First-principles data

Crystal, Symmetry, Method, Remark, Bulk elastic modulus [GPa], measured
NbV₂C₂, #166, PBEsol, -, 247, -
ZnAc₂O₄, #139, PBEsol, -, 147, -
Cs2KRuH6, Fm-3m, MACE-MPA-0 (machine-learned potential), -, 26, -
Pt₂CuGa₂, #164, HSE06, -, 152, -
La2Rh4NiPtB2, I4/mmm, HSE06, -, 177, -
MgCdCo₂O₄, #160, SevenNet-l3i5 (machine-learned potential), not the ground state, 114, -
Ag₂SnSe₃, #44, PBEsol, -, 53, -
PdNiCu₄, #123, PBEsol, -, 184, -
RbK₂LaBr₆, #146, PBEsol, -, 12, -
Sr₂PtAl₂Ga, #187, MACE-MPA-0 (machine-learned potential), -, 49, -
ZnSnTeO6, P312, MACE-MPA-0 (machine-learned potential), -, 115, -
In4Al3As2P5, R3m, PBEsol, -, 71, -
ZrTaW₂Si₂, #42, PBEsol, -, 227, -
Ti₂RuNiAl₂, #187, SevenNet-l3i5 (machine-learned potential), -, 160, -
Be₂SiGeP₃Sb, #1, MACE-MPA-0 (machine-learned potential), -, 76, -
In₂SbS, #123, HISS, -, 66, -
KAlS₂, #119, PBEsol, -, 44, -
Ag₂CdSiS₂Se₂, #42, PET-OMat-S (machine-learned potential), -, 51, -
CuZn2BS4, I-4, HSEsol, -, 100, -
ZnSiO3, Amm2, PBEsol, -, 109, "ZnSiO3 (ilmenite): bulk modulus = 216 GPa (K' assumed 4, static compression XRD)"
In₅P₄As, #44, PBEsol, -, 64, -
Mo₂Ru₂CN, #6, PET-OMat-S (machine-learned potential), -, 283, -
La₄O, #221, HSE06, -, 47, -
PtCu₂Al₂, #8, PBEsol, -, 164, -
RbGaSbH, #156, PBEsol, -, 27, -
LiLuPtSn, #216, PBEsol, -, 110, -
Ni₃RhZr₈, #89, SevenNet-l3i5 (machine-learned potential), -, 121, -
Sr2LaNbO6, C2/m, MACE-MPA-0 (machine-learned potential), -, 121, -
Li₃TaTe₄, #215, PET-OMat-S (machine-learned potential), -, 8, -
Zr₂Ni₂AlSb, #122, PET-OMat-S (machine-learned potential), -, 122, -
B₆As₃PSb₂, #1, PET-OMat-S (machine-learned potential), -, 117, -
PtTeO₄, #82, MACE-MPA-0 (machine-learned potential), -, 34, -